DFT results

When Ni<sub>3</sub>B (No. 62) (+1.2% [010] uniaxial strain) is calculated with r2SCAN, the DOS within ~0.4 eV of E<sub>F</sub> is 0.835 states/eV per atom, the E(ε) − E(0) is 0.875 meV atom⁻¹ and the σ (uniaxial, tension positive) is 2.516 GPa.
We ran PBE on δ′-NbN (No. 194) and found that its DOS within ~0.4 eV of E<sub>F</sub> is 0.316 states/eV per atom.